First-principles data

Within MACE-MPA-0+D3(BJ) (machine-learned potential), trigonal Ga2In6S3Se5 [P3m1] is found to have an E_form of -0.5 eV/atom.

Selenium substituting for sulfur in rhombohedral STeZn2 [R3m] (site fraction 1/7) was studied in DFT (PBE), where its unit cell dimension a equals 4.125 Å, its unit cell dimension c equals 20.21 Å, its average distance from the dopant site to its 4 nearest neighbors equals 2.536 Å and its relative change in mean atomic volume equals 0.983 %.

P substituting for As in VAsO5 [Pmn21] (1 in 4) was studied in PBE+D3(BJ), where its substitution energy equals -2.8 eV.

cubic Co-Cu compound CoCu2(110) surface [Fm-3m] (3.9 Å thin film) was studied in DFT (PBE), where its surface energy γ equals 1.1 J/m2.